Computed values

## hexagonal Be(N3)Cl [#174]
r²SCAN+rVV10 results
volume: 15.6 Å³/atom

## monoclinic YAs2O4Cl [#13]
r²SCAN+D4 results
net magnetic moment μ: 0.00 μB per atom

## Cs3SbSe4 [R3c]
r2SCAN results
electronic part of the relative permittivity at the r²SCAN level: 3.99

## orthorhombic NaNH2 [#59]
r²SCAN+D3 results
ΔEf: -0.44 eV per atom
lab value: NaNH2 (rhombic, Fddd): formation enthalpy -124 kJ/mol (298 K)